Simulation summary

Compound, Symmetry, Theory, Result, experimental value
CaMgPBr, #166, r2SCAN+rVV10 shifted to the HSE06 gap, refractive index at 589 nm (across c) 2.39; refractive index at 589 nm (along c) 2.34, -
Na2SrZrCl8, #10, r2SCAN+rVV10 shifted to the HSE06 gap, refractive index at 589 nm (at 38° from a) 1.74; refractive index at 589 nm (along b) 1.76; refractive index at 589 nm (at 39° from c) 1.78, -
Rb2BiMoO4(PO4), #73, r2SCAN shifted to the HSE06 gap, refractive index at 589 nm (along a) 1.84; refractive index at 589 nm (along b) 1.87; refractive index at 589 nm (along c) 1.85, -
C17H14BrNO4, #2, r2SCAN+rVV10 shifted to the HSE06 gap, refractive index at 589 nm (at 31° from b) 1.69; refractive index at 589 nm (at 59° from b) 1.98; refractive index at 589 nm (at 21° from c) 2.00, -
Ca3PdP2, Pnma, r2SCAN shifted to the HSE06 gap, refractive index at 589 nm (along a) 3.52; refractive index at 589 nm (along b) 3.67; refractive index at 589 nm (along c) 3.73, -
Na3PO4·3H2O, #146, r2SCAN shifted to the HSE06 gap, refractive index at 589 nm (across c) 1.52; refractive index at 589 nm (along c) 1.54, -
NaPb2InCl8, #10, r2SCAN+rVV10 shifted to the HSE06 gap, refractive index at 589 nm (at 40° from c) 1.96; refractive index at 589 nm (at 40° from a) 1.98; refractive index at 589 nm (along b) 1.98, -
MnGe2F6, C2/c, r2SCAN+U+rVV10 shifted to the HSE06 gap, refractive index at 589 nm (along b) 1.63; refractive index at 589 nm (nearly perpendicular to the ab plane) 1.64; refractive index at 589 nm (at 7° from a) 1.74, -
TlMgUCl6, P-31c, r2SCAN+U shifted to the HSE06 gap, refractive index at 589 nm (across c) 1.82; refractive index at 589 nm (along c) 1.80, -
Sr2NCl3, #12, r2SCAN+rVV10 shifted to the HSE06 gap, refractive index at 589 nm (along b) 1.77; refractive index at 589 nm (nearly perpendicular to the bc plane) 1.92; refractive index at 589 nm (at 6° from c) 2.05, -
KAgInF6, #5, r2SCAN shifted to the HSE06 gap, refractive index at 589 nm (at 36° from c) 1.42; refractive index at 589 nm (at 38° from a) 1.52; refractive index at 589 nm (along b) 1.56, -
SrPdO3, #167, r2SCAN shifted to the HSE06 gap, refractive index at 589 nm (across c) 5.54; refractive index at 589 nm (along c) 5.17, -
PbN2S2, #19, r2SCAN+rVV10 shifted to the HSE06 gap, refractive index at 589 nm (along a) 2.95; refractive index at 589 nm (along b) 2.84; refractive index at 589 nm (along c) 3.48, -
Sc2PaIO8, #65, r2SCAN shifted to the HSE06 gap with spin–orbit coupling, refractive index at 589 nm (along a) 2.44; refractive index at 589 nm (along b) 2.22; refractive index at 589 nm (along c) 2.46, -
Ca2CeWO6, #148, r2SCAN+U shifted to the HSE06 gap, refractive index at 589 nm (across c) 2.09; refractive index at 589 nm (along c) 2.20, -
Y2Mo3O12 (yttrium molybdate), #113, r2SCAN shifted to the HSE06 gap, refractive index at 589 nm (across c) 1.94; refractive index at 589 nm (along c) 1.97, "refractive index = 2.013 (tetragonal, at 667 nm, along c)"